Simulation summary

[r2SCAN+rVV10] monoclinic KCu2ICl2 [P21/m]: avg. Bader vol. (K) = 21.1 Å3, avg. Bader vol. (Cu) = 13.1 Å3, avg. Bader vol. (I) = 41.3 Å3, avg. Bader vol. (Cl) = 29.0 Å3
[r2SCAN] monoclinic NaInCl2F2 [P2/c]: E_above_hull = 43 meV/atom, E_coh = 3.53 eV per atom, density ρ = 3.54 g/cm3